Simulation summary

- Ba2OsGaO6 in Fm-3m: MACE-MPA-0 (machine-learned potential) (remark: not the ground state) average volume per atom 13.4 Å^3/atom
- WMo3Te8 in Imm2: rev-vdW-DF2 average volume per atom 25.4 Å^3/atom